Cu in Fm-3m, Si-P pair (Si on Cu's site and P on Cu's site), 108-site supercell, 4.40 Å apart, on lattice sites 4.37 Å apart, sharing 2 host neighbours by DFT-r2SCAN → change in the relaxation volume on pairing -0.1 Å³, largest displacement of a host atom 0.03 Å, Bader charge of Si 0.11 e, shortest Si-Cu distance 2.51 Å, displacement of Si off the lattice site 0.02 Å, Bader charge of P -0.57 e